DFT results

Q: What does DFT (r2SCAN) give for tetragonal NbW$_{7}$ in P4/mmm, no. 123?
A: The nearest neighbours (W–W) is 2.75 Å and the nearest neighbours (Nb–W) is 2.76 Å.

Task: estimate the DFT (r2SCAN) result for Dy5Si3B in P63/mcm.
Answer: nearest neighbours (Dy–B) 2.58 Å and nearest neighbours (Dy–Si) 2.97 Å

Task: estimate the DFT (r2SCAN) result for orthorhombic CoFe$_{2}$ in Cmmm, no. 65.
Answer: nearest neighbours (Fe–Co) 2.45 Å and nearest neighbours (Fe–Fe) 2.46 Å

Q: What does DFT (r2SCAN) give for trigonal HfMn$_{9}$Zr$_{2}$ in P3m1, no. 156?
A: The nearest neighbours (Mn–Mn) is 2.52 Å, the nearest neighbours (Zr–Mn) is 2.96 Å and the nearest neighbours (Hf–Mn) is 2.97 Å.

Q: What does r2SCAN+rVV10 give for monoclinic Br$_{8}$Ca$_{2}$ScTl in P2/m, no. 10?
A: The nearest neighbours (Sc–Br) is 2.62 Å, the nearest neighbours (Ca–Br) is 2.84 Å and the nearest neighbours (Tl–Br) is 3.10 Å.

Task: estimate the DFT (r2SCAN) result for orthorhombic PdZn$_{2}$Zr in Pmmn, no. 59.
Answer: nearest neighbours (Pd–Zn) 2.65 Å and nearest neighbours (Zr–Zn) 2.76 Å

Task: estimate the r2SCAN+rVV10 result for alpha-NaOH in Cmcm.
Answer: nearest neighbours (O–H) 0.96 Å and nearest neighbours (Na–O) 2.28 Å

Q: What does r2SCAN+U give for monoclinic MnNb$_{2}$O$_{6}$ in C2/m, no. 12?
A: The nearest neighbours (Nb–O) is 1.80 Å and the nearest neighbours (Mn–O) is 2.09 Å.

Q: What does DFT (r2SCAN) give for tetragonal HfIn$_{5}$Sc$_{4}$ in P4/mmm, no. 123?
A: The nearest neighbours (Hf–In) is 3.12 Å and the nearest neighbours (Sc–In) is 3.13 Å.

Q: What does DFT (r2SCAN) give for cubic BaGeNi in P2$_{1}$3, no. 198?
A: The nearest neighbours (Ni–Ge) is 2.35 Å and the nearest neighbours (Ba–Ni) is 2.93 Å.

Task: estimate the DFT (r2SCAN) result for Ca2LaAg4 in Immm.
Answer: nearest neighbours (Ag–Ag) 2.73 Å, nearest neighbours (Ca–Ag) 3.10 Å and nearest neighbours (La–Ag) 3.34 Å

Task: estimate the r2SCAN+rVV10 result for monoclinic C$_{6}$H$_{15}$N$_{3}$O$_{9}$ in P2$_{1}$, no. 4.
Answer: nearest neighbours (H–O) 0.97 Å, nearest neighbours (H–N) 1.02 Å, nearest neighbours (C–H) 1.09 Å, nearest neighbours (C–O) 1.22 Å and nearest neighbours (O–N) 1.24 Å